When FeCoCd (space group P3m1, No. 156) (lattice parameters set to FeCoIn values) is calculated with SOGGA11, the density of states N(E) averaged over approximately E_F ± 0.2 eV is 1.166 states/eV per atom, the electron spin polarization in an energy window around E_F is -59.72 % and the maximum atom-resolved spin moment is 2.575 Bohr magnetons.

When Ag3Cu4 (space group I4/mmm, No. 139) ((001) in-plane biaxial strain of -1%) is calculated with MVS, the density of states N(E) averaged over approximately E_F ± 0.2 eV is 0.287 states/eV per atom.

We ran r2SCAN+SOC on 2H-niobium diselenide (space group P63/mmc, No. 194) (+3% uniaxial deformation along [1-100]) and found that its density of states N(E) averaged over approximately E_F ± 0.2 eV is 0.931 states/eV per atom.

When D019 Ni3Sn (+3% uniaxial deformation along [11-20]) is calculated with r2SCAN meta-GGA, the density of states N(E) averaged over approximately E_F ± 0.2 eV is 0.606 states/eV per atom, the total energy per atom referenced to zero strain is 6.667 meV per atom and the axial stress under uniaxial loading (tensile positive) is 5.428 GPa.

We ran SCAN on CrSeS (space group P3m1, No. 156) and found that its density of states N(E) averaged over approximately E_F ± 0.2 eV is 0.493 states/eV per atom, its average v_F is 4.316 10⁵ m/s, its electron spin polarization in an energy window around E_F is 54.88 % and its maximum atom-resolved spin moment is 2.554 Bohr magnetons.

When YSn3 (space group Pm-3m, No. 221) (lattice parameters set to USn3 values) is calculated with r2SCAN meta-GGA, the density of states N(E) averaged over approximately E_F ± 0.2 eV is 0.518 states/eV per atom, the average v_F is 7.820 10⁵ m/s, the Voigt–Reuss–Hill shear modulus is 19.29 GPa, the Young's modulus (Voigt–Reuss–Hill average) is 52.76 GPa, the elastic constant C11 is 79.37 GPa and the elastic constant C12 is 60.05 GPa.

We ran r2SCAN+SOC on URhGa5 (space group P4/mmm, No. 123) and found that its density of states N(E) averaged over approximately E_F ± 0.2 eV is 0.648 states/eV per atom.

We ran SOGGA on Pd4InGa5 (space group Cm, No. 8) and found that its density of states N(E) averaged over approximately E_F ± 0.2 eV is 0.277 states/eV per atom.

We ran BEEF-vdW on In2Ga2SSe5 (space group P-3m1, No. 164) (remark: doubtful: the average over energy may be far from the value at the Fermi level itself, and can even change the other way) and found that its density of states N(E) averaged over approximately E_F ± 0.2 eV is 0.311 states/eV per atom.

We ran BLYP on Hf4RuN4 (space group I4/m, No. 87) and found that its density of states N(E) averaged over approximately E_F ± 0.2 eV is 0.463 states/eV per atom.

We ran HISS on SrTaNiAs2 (space group I-4m2) and found that its density of states N(E) averaged over approximately E_F ± 0.2 eV is 0.499 states/eV per atom.

We ran MVS on WCo3 (space group P-6m2, No. 187) and found that its density of states N(E) averaged over approximately E_F ± 0.2 eV is 0.900 states/eV per atom, its average v_F is 3.150 10⁵ m/s, its electron spin polarization in an energy window around E_F is -51.42 % and its maximum atom-resolved spin moment is 1.925 Bohr magnetons.